First-principles data

crystal  symmetry  functional  result
Cu2NiAg  R3m  MACE-MPA-0 (machine-learned potential)  C44 38.36 GPa; Poisson's ratio (Voigt–Reuss–Hill average) 0.340; longitudinal sound speed in the polycrystalline material 4.500 km/s; transverse elastic wave velocity in the polycrystal 2.216 km/s; Debye temperature from elastic constants 312.2 K
copper(I) chloride (CuCl)  Fm-3m  PET-MAD-S 1.6 (machine-learned potential)  energy relative to wurtzite 143.6 meV atom⁻¹